Calculated properties

[PBEsol on HSE06 geometries] cubic yttria, V_O-Si_Y, charge state +2, total spin 1/2, Y site with CN = 6 (avg. Y–O 2.28 Å), point group ≈ C1: net unpaired spin on all oxygen atoms combined = 0.33 electrons, net unpaired spin on all silicon atoms combined = 0.01 electrons, net unpaired spin on all yttrium atoms combined = 0.66 electrons
[r2SCAN on HSE06 geometries] α-quartz silicon dioxide (space group No. 154), O_i-Zr_Si, spin-1/2 center with charge +1 and roughly C1 symmetry: net unpaired spin on all oxygen atoms combined = 1.00 electrons, net unpaired spin on all silicon atoms combined = 0.00 electrons, net unpaired spin on all zirconium atoms combined = -0.01 electrons
[HSE] tetragonal STO (space group No. 140), Os_Ti, q = 0, S = 1, approximate C1 symmetry (remark: some of the distortion may be the host's own): net unpaired spin on all oxygen atoms combined = 0.58 electrons, net unpaired spin on all osmium atoms combined = 1.37 electrons, net unpaired spin on all strontium atoms combined = 0.01 electrons, net unpaired spin on all titanium atoms combined = 0.04 electrons
[HSE] monoclinic zirconium dioxide (space group No. 14), Os_Zr, q = +2, S = 1, approximate C1 symmetry: net unpaired spin on all oxygen atoms combined = 0.63 electrons, net unpaired spin on all osmium atoms combined = 1.35 electrons, net unpaired spin on all zirconium atoms combined = 0.02 electrons
[DD-PBE0 on HSE06 geometries] rutile titania (space group No. 136), Pd_Ti, spin-1/2 center with charge +1 and roughly C1 symmetry (remark: a lower, rearranged state exists): net unpaired spin on all oxygen atoms combined = 0.94 electrons, net unpaired spin on all palladium atoms combined = 0.12 electrons, net unpaired spin on all titanium atoms combined = -0.06 electrons
[HSE] wurtzite ZnO (space group P63mc), S on O's site next to S on O's site, charge +1, spin 1/2, about Cs symmetry (remark: this charge is never the stable one): net unpaired spin on all oxygen atoms combined = 0.18 electrons, net unpaired spin on all sulfur atoms combined = 0.70 electrons, net unpaired spin on all zinc atoms combined = 0.12 electrons
[DD-PBE0 on HSE06 geometries] tetragonal rutile stannic oxide, Y_Sn, q = 0, S = 1/2, approximate Cs symmetry: net unpaired spin on all oxygen atoms combined = 1.02 electrons, net unpaired spin on all tin atoms combined = -0.02 electrons, net unpaired spin on all yttrium atoms combined = -0.01 electrons